Computed values

r2SCAN meta-GGA run on Cl-doped MgZnO₂ (Pmc2₁), 6.25% Cl_O, 2.6×10²¹ cm⁻³, ordered alloy, periodic array of neutral dopants, site beside 2 Mg and 2 Zn, at the undoped r2SCAN lattice, site symmetry m (remark: not checked against measurements; another form is close in energy, and other methods may prefer it) finished: relaxed-cell strain along a = 1.500 %, lattice strain along b if the cell were freed = 1.758 %, relative change in lattice parameter c on relaxing the cell = 1.420 %, solute lattice expansion coefficient (linear strain per solute number density) = 5.89 Å^3, calculated shift in band-gap energy when only the dopants' lattice strain is included = -0.148 eV
r2SCAN on HSE06 geometries run on wurtzite AlN (space group P63mc), Ge on Al's site next to Zr on Al's site, charge -1, spin 1/2, about Cs symmetry, nucleus: N with 3 Al at 1.85 to 1.89 Å and 1 Zr at 2.14 Å, 2.14 Å from the atom with the most spin, mean of 2 alike finished: ¹⁴N quadrupole coupling constant e²qQ/h = -0.81 MHz, ∫(ρ↑ − ρ↓) dV over the atom's Voronoi cell = 0.043 electrons
LAK on r2SCAN geometries run on amorphous In-Ga-Zn oxide (In:Ga:Zn = 2:3:1), Ga atom (neighbours O at 1.84, 1.89 and 1.90 Å; H at 1.62 Å; nearest metal Ga at 3.01 Å; 1.62 Å from the defect) at an O vacancy holding two H (charge +2; as one H on metal and a hydroxyl; the missing O was bonded to 1 In, 2 Ga and 1 Zn; nearest metals Ga at 1.8 Å, Ga at 2.3 Å, In at 2.4 Å, Zn at 2.8 Å and Ga at 3.4 Å) (remark: such values missed their lab check; a learned potential made the glass; the sign means little, as η is near 1) finished: quadrupole interaction constant C_Q of the ⁷¹Ga nucleus = 13.1 MHz, electric field gradient asymmetry parameter = 0.88
DD-PBE0 on HSE06 geometries run on cubic diamond (C), Be–vacancy pair, charge -2, spin 1, about C3v symmetry, nucleus: C with 3 C at 1.51 to 1.53 Å and 1 Be at 1.73 Å, 2.96 Å from the atom with the most spin, mean of 3 alike finished: ¹³C Fermi contact term a = 17.0 MHz, b(¹³C) (where A∥ = a + 2b) = 3.45 MHz, ∫(ρ↑ − ρ↓) dV over the atom's Voronoi cell = 0.055 electrons
DD-PBE0 on HSE06 geometries run on rutile GeO₂, Ge-site Mo, charge 0, spin 1, about D2h symmetry, nucleus: Ge with 6 O at 1.86 to 1.92 Å, 2.92 Å from the atom with the most spin, mean of 2 alike (remark: the isotropic part lacks core polarization) finished: isotropic hyperfine coupling A_iso of the ⁷³Ge nucleus = -20.4 MHz, anisotropic ⁷³Ge hyperfine coupling constant b (A∥ = a + 2b) = -0.28 MHz
r2SCAN+rVV10 run on (0001) face of beta-Si₃N₄ carrying 6.0 NH₂ sites and 6.0 NH sites per nm², band of the rock of CH3 bonded to Si (the higher in wavenumber of 2 such; 2 modes per cell) at the reacting site after the step N-H* + SiMe2(NMe2)2 → N-SiMe2(NMe2)* + HNMe2, in-plane cell area of 1.5 nm² (remark: such values missed their lab check in r2SCAN+rVV10; the product may have lower forms) finished: intensity-weighted band center in the harmonic approximation = 846 cm⁻¹, harmonic frequency of the deuterated isotopologue (D replacing H) = 738 cm⁻¹
LDA on r2SCAN+rVV10 geometries run on TaN/o-Hf₀.₅Zr₀.₅O₂/TaN stack in short circuit ((001)-oriented Pca2_1 film, Ta-terminated (111) electrodes), 8 cation planes (ordered alloy), rock-salt TaN under strain to fit the film, abrupt single-domain interfaces, polarization taken relative to cubic fluorite, top interface missing 1/2 O per outermost cation, polarized toward the top interface (remark: the same calculation in HSE06 missed its lab check; an electrode reconstructed) finished: Φn (P pointing away from the interface) = 0.75 eV, n-type Schottky barrier with polarisation pointing towards the interface = 0.44 eV, p-type SBH (polarization away from the interface) = 3.23 eV, p-type SBH (polarization into the interface) = 3.54 eV
RPBE on rescaled rev-vdW-DF2 geometries run on hydrogen atom adsorbed on the (100) surface of molybdenum, hydrogen in the energetically favored site, area density 1.3 nm⁻² (remark: the same calculation in rev-vdW-DF2 missed its lab check on pure metals) finished: adsorption energy of H relative to ½ H₂(g) (negative = exothermic) = -0.63 eV
optB88-vdW//rev-vdW-DF2 run on reaction MoO2Cl2(g) + 10 SiH2Cl2(g) → MoSi2(s) + 5 SiHCl3(g) + SiCl2(g) + 2 SiO(g) + 5 H2(g) + 5 HCl(g) (remark: this method missed its lab check, putting depositions too far uphill) finished: electronic reaction energy ΔEr = 5.64 eV, reaction free energy at 200 °C with each gas at 1 bar = 1.49 eV, reaction free energy at 300 °C with each gas at 1 bar = 0.71 eV, reaction free energy at 400 °C with each gas at 1 bar = -0.08 eV
HSE06 ΔSCF on r2SCAN+rVV10 geometries run on bare anatase TiO2(101), surface Ti atom (bonded to 5 O, and to F of the adsorbate; 0.6 Å below the adsorbate-free surface's top heavy atom) beside reacted SiF4 (split into F3Si (on O and Ti) and F (on Ti)), coverage 0.86 per nm² (remark: its lab check passed, but had no case like this; other products may be lower; less sure, as electrons probably drifted into a level that the hole pulls down; less sure for a transition metal in a compound) finished: Ti 2p3/2 binding energy shift relative to the substrate peak = 0.53 eV
r2SCAN+rVV10 run on NiCl₂(10-14) slab, top Ni atom (originally bonded to 5 Cl) carrying 1 acnac (the surface has 1 Cl fewer; acnac = 4-iminopent-2-en-2-olate), surface area of 1.44 nm² per cell finished: atoms-in-molecules (AIM) Bader charge of Ni = 1.08 e, total Bader charge of the ligands = -0.43 e, displacement of the Ni atom away from the surface = 0.16 angstrom, shortest Ni–surface bond length = 2.37 angstrom, remaining back-bond count of the Ni atom to the surface = 4
r2SCAN ΔSCF on HSE06 geometries run on SiO₂/Si(111) interface, Si atom (bonded to 4 Si at 2.33 to 2.36 Å; 2.6 Å from the defect's centre; 7.9 Å into the Si from the other interface) at interstitial H (charge -1; 8.5 Å into the Si from the interface) in a stack (remark: atoms' shifts narrowly missed their lab check; one small model of the interface; the frozen core made Si's shifts 12% too large in test molecules) finished: Si 2p core-level binding-energy shift ΔEB from the average peak position inside the pristine silicon = -0.55 eV
r2SCAN meta-GGA run on amorphous In-Ga oxide (In:Ga = 1:1), O atom (bonded to 1 In and 2 Ga; 2.63 Å from the defect) at interstitial H (charge -1; as H on metal; nearest metals In at 1.7 Å, Ga at 2.7 Å, In at 2.8 Å, Ga at 2.8 Å and Ga at 3.4 Å) (remark: not checked against measurements; a learned potential made the glass; usually not the lowest form at this charge; without the cell's charged background, about 0.2 eV higher per unit of positive charge; with the core hole its sign may differ) finished: O 1s binding energy shift in the initial-state approximation, relative to the O mean in the pristine film = -0.04 eV, initial-state O 1s core-level binding energy shift relative to the same atom in the defect-free structure = -0.05 eV
r2SCAN meta-GGA run on Ga₃AlP₄ (space group No. 215), Al-site Pt, atomically ordered alloy (remark: the spin is unsure) finished: no. of unpaired e⁻ (charge +2) = 1, no. of unpaired e⁻ (charge -2) = 1, no. of unpaired e⁻ (charge -3) = 0.0, Pt site-projected magnetic moment inside the PAW augmentation sphere, defect charge +2 = 0.24 μB, Pt site-projected magnetic moment inside the PAW augmentation sphere, defect charge -2 = 0.33 μB
HSE06 hybrid DFT run on monoclinic ZrO₂, complex formed by Zr-site Ti and an O interstitial, charge-state-specific ground-state geometry (remark: not checked against measurements) finished: formation enthalpy change ΔHf of the defect (q = -2, EF = E_VBM) at -1.5% hydrostatic volumetric strain = -47 meV, formation enthalpy change ΔHf of the defect (q = -2, EF = E_VBM) at +1.5% hydrostatic volumetric strain = 76 meV, strain-induced shift in formation energy under -2% in-plane biaxial strain on (001), q = -2, EF = E_VBM = -35 meV, strain-induced shift in formation energy under +2% in-plane biaxial strain on (001), q = -2, EF = E_VBM = 118 meV, formation energy relative to the unstrained crystal at -1% strain under [100] uniaxial stress, charge -2, Fermi energy at the valence band edge = -39 meV, formation energy relative to the unstrained crystal at +1% strain under [100] uniaxial stress, charge -2, Fermi energy at the valence band edge = 52 meV
DD-r2SCAN run on InGaZnO₄ (space group No. 10), complex formed by Ga-site Al and an O interstitial, ordered-cation model, N↑ − N↓ equivalent to 1 μB at q = -1 and 0 μB at q = -2, q = -2 not in its lowest-energy configuration but a metastable one (remark: one charge is never the lowest (negative U); the pair isn't bound at some charges; one vibration describes it poorly; such values missed their lab check) finished: Huang–Rhys S of the final charge state -1 after a vertical transition at the geometry of charge state -2 = 59, accepting-mode phonon energy ħΩ for charge state -1, along the -1/-2 configuration coordinate = 22 meV, Huang–Rhys S of the final charge state -2 after a vertical transition at the geometry of charge state -1 = 57, accepting-mode phonon energy ħΩ for charge state -2, along the -1/-2 configuration coordinate = 32 meV, spectral width of the emission at T = 0 K (h⁺ capture, initial q = -2) = 0.38 eV
r2SCAN on r2SCAN+rVV10 geometries run on bare monoclinic HfO2(001), surface O atom (bonded to Hf, and to W of the adsorbate; 1.1 Å above the adsorbate-free surface's top heavy atom) beside intact adsorbed WF6, coverage 0.95 per nm² (remark: the surface is metastable, as it has a lower form; at best metastable, as a reacted form is lower; a bond of the surface opens; less sure, as electrons probably drifted into a level that the hole pulls down) finished: net Bader charge of the core-ionized oxygen atom, core-hole charge included = -0.56 e
TASK run on N_O accompanied by added H near the interface of an a-SiO₂ layer on a-InGaZnO₄ (model #2), distance from interface 1 into the amorphous SiO₂: 1.8 Å (remark: one site in one model; a metastable level in HSE06; the passivant doesn't stay bonded at the defect; includes a wider rearrangement of the stack; an unsure charge correction; its depth differs with its charge; the same calculation in HSE06 missed its lab check) finished: thermodynamic transition level ε(+4/+3) relative to the valence band maximum of amorphous InGaZnO₄ = 0.24 eV
r2SCAN+rVV10 run on rock salt GaN with Be on 4.17% of the cation sites and Zr on 4.17% of the cation sites, stress-free, one quasi-random Ga44Be2Zr2N48 cell finished: ECN of Ga = 5.9, average first-shell bond length of Ga = 2.105 angstrom, ECN of Zr = 5.9, average first-shell bond length of Zr = 2.181 angstrom, ECN of Be = 3.0, average first-shell bond length of Be = 1.713 angstrom
r2SCAN-D4//PBE0-D3(BJ) run on gas-phase reaction Ta(NtBu)(NMe2)3 + NH3 → Ta(NtBu)(NH2)(NMe2)2 + HNMe2 (remark: not checked against measurements) finished: ΔH_rxn at 298 K = 9.9 kJ mol⁻¹
ωB97M-V//ωB97X-D3(BJ) run on gas-phase formation of SiHClI₂ and SiH(CH₃)₃ from SiH₂I₂ and SiCl(CH₃)₃ via ligand exchange (remark: not checked against measurements) finished: singlet TS enthalpy relative to isolated reactants (T = 298 K) = 172.5 kJ mol⁻¹
RPBE run on Ge at the Σ5 (001) twist boundary in face-centred cubic Cu, solute coverage of one atom per 0.64 nm² (remark: only its sign in r2SCAN was checked against measurements) finished: change in ideal work of separation per segregant atom, Rice-Wang thermodynamic model, segregant at its most favourable site on either fracture surface (negative if embrittling) = -0.33 eV
G0W0@ωB97X-D3(BJ)//ωB97X-D3(BJ) run on gaseous POF3, name: phosphoryl fluoride finished: BE of occupied level 1 (levels counted from the highest, degeneracies grouped) = 13.5 eV, BE of occupied level 2 (levels counted from the highest, degeneracies grouped) = 15.7 eV, BE of occupied level 3 (levels counted from the highest, degeneracies grouped) = 17.2 eV, BE of occupied level 4 (levels counted from the highest, degeneracies grouped) = 17.8 eV, BE of occupied level 5 (levels counted from the highest, degeneracies grouped) = 18.9 eV, BE of occupied level 6 (levels counted from the highest, degeneracies grouped) = 19.5 eV
BEEF-vdW + harmonic transition-state theory on rescaled rev-vdW-DF2 geometries and vibrations run on carbon in-diffusion at the Si/Ti-terminated C54-TiSi₂(131) surface, axes a < b < c, 1.4 C atoms/nm², from its most stable site up to 2.15 Å deep to that 2.15 to 4.3 Å deep (remark: not checked against measurements; a host atom moved far off its site) finished: log10 k (k in s⁻¹) at 200 °C = -2.1, log10 k (k in s⁻¹) at 300 °C = 0.5, log10 k (k in s⁻¹) at 400 °C = 2.4
harmonic transition-state theory on optB88-vdW//rev-vdW-DF2 run on the reaction Ir(EtCp)(CO)2* → Ir(CO)2* + (EtCp)* on Ir(111) precovered with 5.6 NH per nm², 1.61 nm² cell (remark: the same calculation in rev-vdW-DF2 missed its lab check on clean surfaces' barriers; the layer rearranges into a higher form than its reference, and a lower one may exist; an adsorbate's ring lies on the surface, and has nearly left its metal; the layer has a lower arrangement that the search missed; the barrier may be too high, as the path starts above the reactants' lowest state; the search may have missed a lower arrangement of the layer; no saddle, and the path may rise further; may be too fast, as any rise to the separated fragments isn't counted) finished: log10 of the rate constant of the forward reaction in s⁻¹ at 200 °C = 5.7, log10 of the rate constant of the forward reaction in s⁻¹ at 300 °C = 7.0, log10 of the rate constant of the forward reaction in s⁻¹ at 400 °C = 8.0
r2SCAN+rVV10 run on a shorted capacitor of polar (Pca21) Hf0.5Zr0.5O2 (111) between Ru(0001) electrodes, 6 cation planes thick, ordered alloy, hcp Ru strained to fit the film, abrupt single-domain model, polarization counted from cubic fluorite, with In in place of all the outermost cations and 1/2 O removed for each outermost cation at its top interface, polarized toward the top interface, planes counted from the interface that the polarization points away from (remark: not checked against measurements) finished: layer-averaged cation Bader charge (cation layer 1) = 2.58 e, layer-averaged cation Bader charge (cation layer 2) = 2.67 e, layer-averaged cation Bader charge (cation layer 3) = 2.67 e, layer-averaged cation Bader charge (cation layer 4) = 2.67 e, layer-averaged cation Bader charge (cation layer 5) = 2.66 e, layer-averaged cation Bader charge (cation layer 6) = 1.56 e
HSE06 on r2SCAN geometries run on a-In-Zn-O (cation ratio In:Zn = 2:1), O atom (bonded to 3 In and 1 Zn; 3.15 Å from the defect) at an O vacancy (charge +2; the missing O was bonded to 4 In and 1 Zn; nearest metals In at 2.3 Å, In at 2.3 Å, Zn at 2.4 Å, In at 2.4 Å and In at 2.5 Å) (remark: such values missed their lab check; a learned potential made the glass) finished: oxygen-17 quadrupolar coupling C_Q = -3.21 MHz
r2SCAN meta-GGA run on TiN (space group No. 225), N-site Ga (remark: not checked against measurements) finished: heat of solution of gallium (references: bulk Ga, N₂) = 7.65 eV
DD-PBE0 on HSE06 geometries run on wurtzite GaN (space group P63mc), S on N's site next to a vacancy of Ga, charge +1, spin 3/2, about C3v symmetry (remark: the ground state is unsure) finished: total net spin on gallium atoms = 0.00 electrons, total net spin on nitrogen atoms = 2.89 electrons, total net spin on sulfur atoms = 0.11 electrons
PBE0-D3(BJ)/SMD//B3LYP-D4 run on aqueous Si–N bond cleavage in SiF₃-NHSi(NH₂)₃ (Si3N4 cluster model) by H2O with the assistance of H₃PO₄, associative pathway, 3 additional explicit waters, etchant concentration 1 mol/L (remark: this method missed its lab check) finished: free energy of adduct intermediate IM3 with respect to the isolated reactants at 25 °C = -29.6 kJ mol⁻¹, ΔG(TS4) vs. separated reactants (Si–N cleavage, 25 °C) = -28.2 kJ mol⁻¹, G(product complex) − G(separated reactants) at 25 °C = -60.6 kJ mol⁻¹
RPBE//r2SCAN+rVV10 run on bare SrO-terminated tetragonal SrTiO₃(001) after adsorption of 2.5 HF per nm², surface area of 1.21 nm² per cell finished: ΔE_vac vs. the unmodified surface (referenced to the potential deep in the slab) = 1.57 eV
PBEsol on HSE06 geometries run on ZrSiO₄ (space group No. 141), complex formed by Si-site Al and Si-site P, charge +1, spin 1/2, about Cs symmetry, nucleus: Zr with 8 O at 2.07 to 2.30 Å, 2.23 Å from the atom with the most spin (remark: the isotropic part is numerically unsure by about 3 MHz; the isotropic part lacks core polarization) finished: isotropic component of the ⁹¹Zr hyperfine tensor = 5.85 MHz